DFT results

Formula	Space group	System	Functional	Remark	Substitution energy [eV]
monoclinic CsRbTe3	#9	antimony at the tellurium position (Sb_Te) (5-fold site), 1/18 substitution	BLYP	doubtful: it includes the strain energy of another functional's geometry	0.32
tetragonal Be2SnGeP4	#82	silicon at the germanium position (Si_Ge), 1/4 substitution	SCAN	doubtful: it includes the strain energy of another functional's geometry	-0.45
cubic CsMnCl3	-	iron at the manganese position (Fe_Mn), 1/8 substitution	SevenNet-l3i5 (machine-learned potential)	-	1.63
monoclinic Ag6Zn6Sn	#12	magnesium at the zinc position (Mg_Zn) (site 1 of 2), 1/12 substitution	r2SCAN+SOC	doubtful: it includes the strain energy of another functional's geometry	-0.09
monoclinic Pt11Al5	#10	palladium at the platinum position (Pd_Pt) (site 1 of 7), 1/22 substitution	PBEsol	-	0.05
tetragonal SrCoRuGe2	#119	platinum at the cobalt position (Pt_Co), 1/5 substitution	PBEsol	-	-1.20
RuZn6	Fm-3m	Cu substituting for Zn, 1 in 24	PBEsol	-	0.00
anti-CdI2-type Ti2O	P-3m1	Re substituting for Ti, 1 in 18	PBEsol	-	2.92
Sr2AlNbO6	Fm-3m	Sc substituting for Nb, 1 in 4	TM	doubtful: it includes the strain energy of another functional's geometry	2.93
monoclinic MoAl5	#15	silicon at the molybdenum position (Si_Mo), 1/6 substitution	PBEsol	-	3.08
tetragonal zircon BiVO4	I41/amd	Zr substituting for Bi, 1 in 6	optB88-vdW	doubtful: it includes the strain energy of another functional's geometry	-5.05
orthorhombic In8PAs6Sb	#42	germanium at the indium position (Ge_In) (next to 2 As, 1 P and 1 Sb), 1/16 substitution	PBEsol	doubtful	0.82
cubic CuSbTe	#198	bromine at the tellurium position (Br_Te), 1/8 substitution	r2SCAN	-	-0.12
orthorhombic La2Au	#62	silver at the gold position (Ag_Au), 1/8 substitution	MACE-MPA-0 (machine-learned potential)	-	1.19
Cs3SbTe3	R3m	Zn substituting for Sb, 1 in 4	PBEsol	-	0.50
MnSn2	I4/mcm	Y substituting for Sn, 1 in 16	mBEEF	doubtful: it includes the strain energy of another functional's geometry	-1.31
LaSc2Ni	P4/mmm	Co substituting for Ni, 1 in 8	r2SCAN	-	0.45
tetragonal ZrNi2Si2	#139	copper at the nickel position (Cu_Ni), 1/10 substitution	r2SCAN	-	0.72
Mg2C3	C2/m	Ag substituting for Mg, 1 in 24	r2SCAN+D3(BJ)-ATM	-	3.06
triclinic Sn3PO4F3	#1	sulfur at the oxygen position (S_O) (1-fold site), 1/12 substitution	PBEsol	-	3.01
tetragonal WGe2	#139	antimony at the tungsten position (Sb_W), 1/9 substitution	SevenNet-0 (machine-learned potential)	-	2.00
2H-NbS2	P63/mmc	Ru substituting for Nb, 1 in 8	MACE-MPA-0 (machine-learned potential)	doubtful: it includes the strain energy of another functional's geometry	1.63
Cu5In	P-62m	Pb substituting for In, 1 in 6	PET-OMAD-S (machine-learned potential)	-	0.85
monoclinic ordered Ta0.25Nb0.75Al3	#10	germanium at the aluminum position (Ge_Al) (site 1 of 6), 1/24 substitution	r2SCAN+D3(BJ)	-	0.67